r²SCAN+rVV10 predicts that MoO2Cl2 adsorbed on a full inhibitor layer of thiophene (bound by thiophene → C4H4S*; 2.6 per nm²), less one molecule per cell, on bare Mo(110) surface (1.54 nm² supercell) has a shortest distance from the molecule's O to the surface's Mo of 2.04 Å, a shortest distance from the molecule's Mo to the surface's Mo of 2.50 Å, a height of the precursor's Mo above the undisturbed layer's top heavy atom of -0.5 Å and a net Bader charge of the adsorbed molecule of -2.57 e.